DFT results

We ran MACE-MPA-0 (machine-learned potential) on ordered Hf<sub>0.75</sub>Ti<sub>0.25</sub>Ir (space group No. 44) (biaxial ε<sub>∥</sub> = -0.5%, (100) plane) and found that its lowest optical-branch frequency at the BZ center (negative for an imaginary mode) is 15.15 cm-1.
We ran hybrid DFT (HSE06) on Ti<sub>2</sub>VC<sub>2</sub>Si (space group No. 156) and found that its density of states N(E) averaged over approximately E<sub>F</sub> ± 0.4 eV is 0.244 states/eV per atom.
We ran DFT (LDA) on ordered Rb<sub>0.5</sub>K<sub>0.5</sub>TlBr<sub>1.5</sub>Cl<sub>0.5</sub> (space group No. 6) and found that its RbKTl<sub>2</sub>Cl<sub>4</sub>–RbKTl<sub>2</sub>Br<sub>4</sub> mixing energy (P2/m endmembers as reference) is 4.167 meV atom⁻¹.
We ran TASK on PbB<sub>2</sub>ZrS<sub>6</sub> (space group No. 148) and found that its reciprocal of the direction-averaged inverse hole effective mass is 0.701 m_e.